Simulation summary

* gaseous OsF3, name: osmium trifluoride: binary-encounter-Bethe (BEB) theory on Hartree-Fock orbitals with an ωB97M-V threshold (remark: not checked against measurements; Hartree-Fock's electronic state may differ from DFT's) peak total electron-impact ionisation cross-section 7.07 Å², electron energy E_max at peak ionization cross section 111 eV